Crystal; Space group; System; Method; Remark; CBM depth below vacuum [eV]
(010)-oriented MgCdHg3Te5 surface; No. 44; 4.6 Å film; AM05; -; 3.32
Hf2SSe3; No. 10; two-dimensional structure, 1 layer; HISS+SOC; -; 4.88
ScSeCl; -; two-dimensional structure; r2SCAN+D3(BJ)-ATM; -; 4.56
YFBr2; Immm; sheet, 4 layers; r2SCAN+D3(BJ); -; 3.69
(110)-oriented RbK2H2F surface; No. 139; 11.2 Å film; LDA; -; 0.83
(11-20)-oriented SrAgP surface; No. 194; 4.4 Å film; PBEsol; -; 2.95
In3Al2AsSb4; C2; (100) surface, 9.9 Å film; r2SCAN; -; 3.95
MgPSe3; -; point defect Bi_Se in a sheet, 1 in 24; r2SCAN; doubtful; 4.73
(110)-oriented Rb5Cl4I surface; No. 12; 13.4 Å film; HSE12; -; 1.17
(11-20)-oriented BaOsF6 surface; No. 148; 3.7 Å film; r2SCAN+D3(BJ)-ATM; -; 4.51
(110)-oriented BeZnTe2 surface; No. 122; 4.1 Å film; TM; -; 2.90
(110)-oriented Ca2V2O7 surface; No. 12; 5.6 Å film; r2SCAN; -; 3.51
Rb2NaMnH6; P-3m1; (11-20) surface, 5.9 Å film; r2SCAN+SOC; -; 1.13
In2Se5; I4/m; (100) surface, 10.9 Å film; PBEsol; -; 4.66
(110)-oriented Rb2HgO2 surface; No. 139; 5.8 Å film; r2SCAN+D4; -; 1.19
CsZnInP2; C2/m; (100) surface, 13.3 Å film; PBEsol; -; 2.98
(010)-oriented BaSn2Te3 surface; No. 2; 7.0 Å film; SG4; -; 4.44
RhClI2; No. 12; two-dimensional structure, 1 layer; HSE12s; -; 4.10
(010)-oriented Cd2HgS2Se surface; No. 44; 6.3 Å film; r2SCAN; -; 4.24
(11-20)-oriented InAlAsSb surface; No. 156; 8.6 Å film; HLE16; -; 4.54
(010)-oriented wurtzite-derived orthorhombic ZnSnN2 surface; No. 33; 10.1 Å film; TASK; -; 4.32
Li2HfBr6; P-31m; sheet, 1 layer; HSEsol; -; 3.64
BaFeO6I; P312; (11-20) surface, 7.9 Å film; r2SCAN+rVV10; not the ground state; 5.60
(100)-oriented Cd3Hg2S3Se2 surface; No. 5; 14.1 Å film; PBEsol; -; 5.07